First-principles data

formula & case & functional & remark & electric quadrupole coupling constant C_Q of the O-17 nucleus [MHz] & asymmetry parameter η of the electric field gradient tensor \\
\hline
InGaZnO$_{4}$ (amorphous, low density, 5.53 g/cm³) & O atom (bonded to 3 In and 1 Zn; 3.84 Å from the defect) at an O vacancy (charge 0; the missing O was bonded to 2 In and 1 Ga; nearest metals Ga at 1.2 Å, In at 1.8 Å, In at 2.6 Å, Ga at 3.3 Å and Zn at 3.6 Å) & r2SCAN & such values missed their lab check; a learned potential made the glass & 2.47 & 0.10 \\